Computed values

- vacant Si site near the interface between a pseudomorphic Si0.5Ge0.5 layer and its Si(001) substrate, 2.1 Å into the Si0.5Ge0.5 from interface 1, at a site bonded to 1 Ge + 3 Si, Fermi level at the VBM of Si0.5Ge0.5, against Si: HISS (remark: one site in one model; not checked against measurements) formation energy, charge state 0 3.93 eV, formation energy, charge state -1 4.42 eV, formation energy, charge state -2 5.33 eV
- clean TiN(100), C atom (in C2H6N; bonded to 3 H and N; one of 2 alike) of the adsorbed product of the step Zr(NMe2)4 → Zr(NMe2)3* + NMe2*, coverage 0.86 per nm²: r2SCAN ΔSCF on r2SCAN+rVV10 geometries (remark: its lab check passed, but had no case like this; the program warned about the relaxation's electronic state; the product may have lower forms; the hole is probably overscreened in this small cell) C 1s BE (vs. EF, one-point calibration to experiment) 286.17 eV
- bare (101) surface of anatase TiO2, ordered monolayer of the thiol C11H25NS (R-SH → RS* + H*, R = 11-aminoundecyl, H* on a surface anion), 5.17 molecules per nm², 2 per cell: r2SCAN+rVV10 on rev-vdW-DF2 geometries (remark: not checked against measurements; protons moved, so the layer isn't quite the equation's product) SAM formation energy per molecule vs the unfunctionalized surface and gas-phase precursor (negative if exothermic) -1.85 eV
- a Ga dangling bond (backed by three N) with added Cl near the interface of SiO2 on the polar faces of GaN, 0.6 Å into the GaN from interface 1, the Ga face, (0001), of GaN against SiO2: HISS (remark: one site in one model; the site was built around H, so may be tight; a lower structure may be missing; the passivant also bonds to other atoms; not checked against measurements) Cl binding energy at fixed charge state q = +1 (free-atom reference, positive = bound) 0.86 eV, binding energy with respect to free atomic chlorine (positive if favorable) for a Fermi level at the GaN valence band edge 0.98 eV